Computed values

Crystal; System; Method; Remark; Energy change of the surface reaction, each species adsorbed on its own [eV]
the reaction Ru(chd)* → Ru* + chd* on Ru(0001); chd: 1,3-cyclohexadiene; r²SCAN+rVV10//rev-vdW-DF2; this method puts whole depositions too far uphill; -0.24
surface reaction MoO(OH)_ads → MoO2_ads + H_ads on single-crystal Mo(111); -; optB88-vdW//rev-vdW-DF2; this method puts whole depositions too far uphill; -0.73